bond-switching model of amorphous SiO₂ at normal density, one HF molecule, at the minimum-energy site of one simulation cell, centre 2.64 Å from the closest atom of the guest-free glass, closest contact H···O = 1.75 Å
functional: rev-vdW-DF2 on r2SCAN+rVV10 geometries
remark: not checked against measurements; the glass is a bond-switching model
E_sol (vs. free gas, < 0 if bound): -0.43 eV

IrO₂ (iridium(IV) oxide) [P4₂/mnm], Mo at an interstitial site (Moᵢ)
functional: PBEsol on r2SCAN geometries
remark: not checked against measurements
solution energy of Mo relative to bulk Mo: 2.59 eV

interstitial Ag in amorphous La₂Si₂O₇, charge state 0, averaged over the lowest-energy site in each cell
functional: r2SCAN+rVV10 on r2SCAN geometries
remark: not checked against measurements; a learned potential made the glass; the glass settled further in some cells
solution energy referenced to bulk Ag: 2.30 eV
E_sol (ref. free Ag atom): -0.87 eV

TiB₂ (titanium diboride) [P6/mmm], Ga at an interstitial site (Gaᵢ)
functional: RPBE on r2SCAN geometries
remark: not checked against measurements; may not be converged with the cell's size; it pushes an atom of B off its site
solution energy of Ga relative to bulk Ga: 9.13 eV

amorphous-phase LaAlO₃, one Ne atom, at the minimum-energy site of one simulation cell, centre 2.4 Å from the closest atom of the guest-free glass, closest contact Ne···O = 2.60 Å
functional: r2SCAN+rVV10
remark: not checked against measurements; a learned potential made the glass
E_sol (vs. free gas, < 0 if bound): 0.16 eV
ZPE term in the dissolution energy: 0.03 eV

ZrSi₂ (zirconium disilicide) [Cmcm], Ca-for-Si substitution (CaSi), most stable of the symmetry-inequivalent sites, chemical-potential limits from the pure elements or the onset of spontaneous vacancies, other compounds neglected
functional: RPBE on r2SCAN geometries
remark: not checked against measurements
defect formation energy of dissolved Ca, Zr-rich chemical potentials, bulk Ca reference: 1.36 eV
defect formation energy of dissolved Ca, Si-rich chemical potentials, bulk Ca reference: 2.19 eV

amorphous SnO2, one triplet O2 molecule, at one cell's lowest site, centred 2.16 Å from the nearest atom of the undisturbed glass, closest contact O to O 2.27 Å
functional: r2SCAN+rVV10
remark: not checked against measurements; a learned potential made the glass; the search can miss sites where the gas takes an electron or reacts
E_sol (vs. free gas, < 0 if bound): 1.66 eV
ZPE term in the dissolution energy: 0.07 eV

AlTi₂N [P6₃/mmc], F bound to the Al vacancy, F coordination: 3 Ti, incl. E_f(V_Al) vs. elemental Al, F source: HF, H₂ released
functional: DFT (r2SCAN)
remark: not checked against measurements
heat of solution without zero-point correction: 1.42 eV
ZPE-corrected solution energy: 1.37 eV